DFT results

Mg2RuSi2 [C2/m]
functional: DFT (r2SCAN)
11 component of the elastic stiffness tensor in Voigt notation: 157 GPa
12 component of the elastic stiffness tensor in Voigt notation: 66.9 GPa
13 component of the elastic stiffness tensor in Voigt notation: 67.7 GPa
22 component of the elastic stiffness tensor in Voigt notation: 176 GPa
23 component of the elastic stiffness tensor in Voigt notation: 59.2 GPa
33 component of the elastic stiffness tensor in Voigt notation: 187 GPa